Calculated properties

Within r²SCAN+rVV10, Ca4Ag3Bi8 (space group P-4m2) is found to have a Ca 3d PDOS at E_F (states/eV/Ca atom) of 0.35, an Ag 4d PDOS at E_F (states/eV/Ag atom) of 0.084, a Bi 6s PDOS at E_F (states/eV/Bi atom) of 0.024 and a Bi 6p PDOS at E_F (states/eV/Bi atom) of 0.73.

Ca₂YOsO₆ (space group P2₁/c) was studied in r2SCAN meta-GGA, where its Os–O nearest-neighbor distance equals 1.96 Å, its Y–O nearest-neighbor distance equals 2.22 Å and its Ca–O nearest-neighbor distance equals 2.34 Å.

Within r2SCAN meta-GGA, CaIrGe₂Si (space group I4mm) is found to have a Ca 3d PDOS at E_F (states/eV/Ca atom) of 0.19, an Ir 5d PDOS at E_F (states/eV/Ir atom) of 0.36, a Ge 4s PDOS at E_F (states/eV/Ge atom) of 0.052, a Ge 4p PDOS at E_F (states/eV/Ge atom) of 0.21 and a Si 3p PDOS at E_F (states/eV/Si atom) of 0.41.

barium cuprate (BaCuO₂) (space group Cmcm) was studied in HSE06 hybrid DFT, where its largest unsigned sphere-projected magnetic moment among copper sites equals 0.64 μ_B and its largest unsigned sphere-projected magnetic moment among oxygen sites equals 0.19 μ_B.

CsLiZnCl₄ (space group P2₁/m) was studied in r²SCAN+rVV10, where its enthalpy of formation equals -1.91 eV atom⁻¹.

C₁₆H₁₄BrNO₄ (space group P2₁) was studied in r²SCAN+rVV10 shifted to the HSE06 gap, where its static index of refraction (electronic only) equals 1.73, its clamped-ion dielectric permittivity ε(∞) equals 2.98, its index of refraction at 589 nm equals 1.76, its long-wavelength refractive-index anisotropy equals 0.053, its optical birefringence at 589 nm equals 0.057 and its Abbe value equals 35.

Within r²SCAN+U, Y₃Fe₄CmO₁₂ (space group Pm) is found to have a total moment μ_tot of 7 μB per formula unit and a magnetization of 0.36 T.

Within r2SCAN meta-GGA, LaMgAu₂Al₂ (space group P-3m1) is found to have an interband contribution to ε_2 at 3 eV of 12 and an interband contribution to ε_2 at 5 eV of 8.8.